First-principles data

r2SCAN+rVV10 run on pristine TiN(100), HfCl4 adsorbed on a full inhibitor layer of trimethoxy(propyl)silane (bound by Si(nPr)(OMe)3 → SiC5H13O2* + CH3O*; 1.7 per nm²), less one molecule per cell,, 1.78 nm² surface unit cell (remark: its electronic state is in doubt) finished: minimum interatomic distance between Cl of the adsorbed molecule and Ti of the substrate surface = 2.54 Å, minimum interatomic distance between Hf of the adsorbed molecule and N of the substrate surface = 2.20 Å, minimum interatomic distance between Hf of the adsorbed molecule and O of the inhibitor layer = 2.04 Å, vertical distance of the precursor's Hf above the undisturbed layer's highest heavy atom = -2.0 Å, sum of the Bader net atomic charges over the adsorbed molecule = -0.45 e